First-principles data

| Crystal | Space group | Method | Direction-averaged hole mass mh (harmonic mean) [m₀] |
|---|---|---|---|
| ordered Ge0.1875Si0.8125 | Cm | DFT (r2SCAN) | 0.195 |